Calculated properties

- F at the Σ5 (001) twist grain boundary in fcc Ir, substituting for Ir 0.7 Å from the boundary plane, one solute atom per 0.74 nm²: DFT (r2SCAN) (remark: this method missed its lab check) dopant or impurity segregation energy, bulk Ir substitutional site as zero (negative if trapped) -1.52 eV